First-principles data

We ran PBEsol on HSE06 geometries on the N_{O}–Sr_{Hf} complex in ordered Hf₀.₅Zr₀.₅O₂ (Pc) (polar orthorhombic phase, Hf and Zr in alternate (001) planes, charge 0, spin 1/2, on the O site with 2 Hf and 1 Zr at a mean 2.11 Å, about C1 symmetry, nucleus: Sr with 7 O at 2.34 to 2.93 Å and 1 N at 2.70 Å, part of the defect, 2.7 Å from the atom with the most spin) (remark: the isotropic part lacks core polarization) and found that its isotropic ⁸⁷Sr hyperfine coupling a is 0.23 MHz and its axial ⁸⁷Sr hyperfine coupling b (A∥ = a + 2b) is -0.28 MHz.

When the Sr_{Hf}–W_{Hf} complex in monoclinic HfO₂ (charge -2, spin 1, about C1 symmetry, nucleus: Sr with 7 O at 2.27 to 2.47 Å, part of the defect, 3.34 Å from the atom with the most spin) is calculated with HSE06 hybrid DFT (remark: the isotropic part lacks core polarization), the isotropic ⁸⁷Sr hyperfine coupling a is -0.87 MHz and the axial ⁸⁷Sr hyperfine coupling b (A∥ = a + 2b) is -0.14 MHz.

We ran DD-PBE0 on HSE06 geometries on the N_{O}–Sr_{Zr} complex in baddeleyite (ZrO₂) (charge +2, spin 1/2, on the O site with 3 Zr at a mean 2.09 Å, about C1 symmetry, nucleus: Sr with 7 O at 2.28 to 3.05 Å, part of the defect, 3.39 Å from the atom with the most spin) (remark: the isotropic part lacks core polarization) and found that its isotropic ⁸⁷Sr hyperfine coupling a is -0.37 MHz and its axial ⁸⁷Sr hyperfine coupling b (A∥ = a + 2b) is -0.16 MHz.

We ran r2SCAN on HSE06 geometries on Hf on La's site next to Sr on La's site in hexagonal La2O3 (P-3m1) (charge +1, spin 1/2, about C1 symmetry, nucleus: Sr with 6 O at 2.41 to 2.76 Å, part of the defect, 5.46 Å from the atom with the most spin) (remark: a lower, rearranged state exists; the isotropic part lacks core polarization) and found that its isotropic ⁸⁷Sr hyperfine coupling a is 0.28 MHz and its axial ⁸⁷Sr hyperfine coupling b (A∥ = a + 2b) is -0.03 MHz.